crystal & space group & case & functional & remark & result & expt. \\
\hline
MnFe3Co4B4 & No. 38 & - & DFT (r2SCAN) & doubtful: it includes the strain energy of another functional's geometry & mixing enthalpy with respect to Fmmm FeCoB and Fmmm MnCoB 9.599 meV/atom & - \\
Co2AgCu & No. 99 & (110)-oriented surface, 7.6 Å film & DFT (r2SCAN) & doubtful: it includes the strain energy of another functional's geometry & E_surf 1.60 J/m^2 & - \\
Pt6GaBi & No. 123 & Hg atom occupying a Ga lattice site, 1 in 4 & DFT (PBE) & - & energy of substitution 1.60 eV & - \\
ScVSi2 & No. 26 & (010)-oriented surface, 10.1 Å film & DFT (PBEsol) & - & mean nearest-neighbour (NN) spacing 2.467 Å; extent of the slab's atomic coordinates along the surface normal 9.129 Å; minimum nearest-neighbour distance 2.346 Å & - \\
HgZnSeTe & No. 160 & - & DFT (PBE) & - & unit-cell parameter a 4.368 Å; unit-cell edge length c 21.71 Å; volumetric mass density 6.562 g/cm^3; mean nearest-neighbour (NN) spacing 2.640 Å; minimum nearest-neighbour distance 2.610 Å & - \\
HfC & No. 186 & - & DFT (PBE) & doubtful: it includes the strain energy of another functional's geometry & formation energy from the elements -0.40 eV/atom & HfC (Fm-3m): formation enthalpy -227 kJ/mol, or -1.176 eV/atom (298 K, combustion calorimetry) \\
2H-WSe2 & - & In atom occupying a W lattice site, 1 in 8 & PBE0 & doubtful: the moment doesn't fit the electron count, so bands are partly filled on this k-mesh & total spin magnetic moment of the cell 1.5 μ_B; largest on-site spin moment 0.248 μ_B & - \\
V3Cr3Si2 & No. 155 & - & SCAN & doubtful: it includes the strain energy of another functional's geometry & formation energy from the elements -0.35 eV/atom & - \\
hcp Li & P63/mmc & (0001) surface, 7.6 Å film & DFT (LDA) & doubtful: it includes the strain energy of another functional's geometry & E_surf 0.55 J/m^2 & - \\
TiNbO4 & Cmmm & (010) surface, 6.8 Å film & DFT (PBE) & - & mean nearest-neighbour (NN) spacing 1.924 Å; extent of the slab's atomic coordinates along the surface normal 6.245 Å; minimum nearest-neighbour distance 1.871 Å & - \\
Pt4GeSi3 & No. 6 & In atom occupying a Si lattice site (site 3 of 3), 8.33% In & DFT (PBEsol) & - & density of states within about 0.4 eV of the Fermi energy 0.254 states/eV per atom & - \\
MgGeN2 & No. 156 & (11-20)-oriented surface, 9.6 Å film & DFT (PBEsol) & - & E_surf 1.18 J/m^2 & - \\